an adatom of F on free-standing monolayer 1T-PtS2 | rev-vdW-DF2 | preferred charge state when the Fermi level lies at the middle of the band gap 0.00 e
Ru on W's site in free-standing monolayer 2H-WS2 | HSE06 | preferred charge state when the Fermi level lies at the middle of the band gap 0.00 e | q_max (stable charge states) 1 e | lowest stable charge state -1 e
Te_Se in free-standing monolayer 1T-SnSe2 | dielectric-dependent range-separated hybrid r2SCAN | preferred charge state when the Fermi level lies at the middle of the band gap 0.00 e | q_max (stable charge states) 2 e | lowest stable charge state 0.00 e
free-standing 2H-MoSe2 monolayer with Co at the Se site | r2SCAN+rVV10 | preferred charge state when the Fermi level lies at the middle of the band gap 0.00 e
Ge_S point defect in unsupported puckered 2D GeS | rev-vdW-DF2 | preferred charge state when the Fermi level lies at the middle of the band gap 0.00 e
Al adsorbed on free-standing single-layer 2H-MoS2 | r2SCAN+rVV10 | preferred charge state when the Fermi level lies at the middle of the band gap 1 e
Zr_W–H_ad complex in free-standing monolayer 2H-WSe2 | rev-vdW-DF2 | preferred charge state when the Fermi level lies at the middle of the band gap -1 e
tin substituting for boron next to an adsorbed hydrogen atom in suspended monolayer h-BN | rev-vdW-DF2 | preferred charge state when the Fermi level lies at the middle of the band gap 0.00 e